Computed values

Compound & Space group & Functional & Bulk modulus [GPa] \\
\hline
TiNiCu & Cmcm & DFT-PBEsol & 165 \\
Ga$_2$AlP$_2$As & #119 & PET-OMat-S (machine-learned potential) & 72 \\
ordered Cd$_{0.8}$Zn$_{0.2}$Te & #44 & Stillinger-Weber (force field) & 45 \\
Mo2InC & R3m & PET-MAD-S 1.6 (machine-learned potential) & 171 \\